Computed values

Task: estimate the DFT-r2SCAN result for Y$_4$Pd$_3$Ga$_{16}$ in P4/mmm.
Answer: density 7.09 g/cm³, energy above competing phases -4 meV/atom, cohesive energy 3.83 eV/atom and states at Fermi level 0.22 per eV per atom

Task: estimate the DFT-PBEsol result for the (331) surface of NiSi2 in Fm-3m (no spin).
Answer: surface energy 1.4 J/m2

Task: estimate the r²SCAN's bands fitted to HSE06's (with spin-orbit coupling) result for Y$_3$AlO$_6$ in Cmc2$_1$ (temperature: 900, bands: hse06, doping: 21).
Answer: band gap of the bands used, in HSE06 with spin-orbit coupling, negative for an overlap 6.10 eV

Task: estimate the Meep, on r²SCAN+rVV10 result for Sc$_5$SiTe$_4$ in I4/m.
Answer: wire-grid extinction ratio at 193 nm 23.7 dB and wire-grid transmittance at 193 nm 28 %